Computed values

Si replacing Hf in the TiN(111)/m-HfO<sub>2</sub>(001)/TiN(111) MIM stack, 2.4 Å from the electrode's outermost atomic layer at interface 1, bonded to 6 O, 6.3×10¹³ cm⁻² by r²SCAN (remark: one site in one model; the defect moves or rebonds away from this site) → Bader electron transfer from the defect to the electrode -0.09, distance from the Si atom to its nearest bonded neighbour, O 1.660 Å, net Bader charge of the Si atom 1.66 e
interstitial F in a stack of amorphous ZrO<sub>2</sub> between TiN(001) electrodes with 5.2 extra O per nm², at interface 1, 2.4 Å away from the last atomic plane of the electrode, 8.6×10¹³ cm⁻² by r²SCAN (remark: one site in one model; only metastable here) → Bader electron transfer from the defect to the electrode -0.41, distance from the F atom to its nearest bonded neighbour, Zr 1.920 Å, net Bader charge of the F atom -0.74 e
Sr in place of Al in the a-Al<sub>2</sub>O<sub>3</sub> stack between Mo(110) electrodes, with an added 6.2 O/nm², 2.4 Å from the electrode's outermost atomic layer at interface 1, bonded to 5 O, 8.9×10¹³ cm⁻² by LAK (remark: one site in one model) → Bader electron transfer from the defect to the electrode -0.41, net Bader charge of the Sr atom 1.53 e
Ti on Si's site in a stack of amorphous HfO2 and amorphous SiO2 between TiN(001) electrodes with 1.7 more O per nm², 2.8 Å from the electrode's outer plane at interface 2 (with the amorphous SiO2), at a site bonded to 4 O, 8.6×10¹³ per cm² by HSE06 (remark: one site in one model) → Bader electron transfer from the defect to the electrode 0.02, net Bader charge of the Ti atom 2.33 e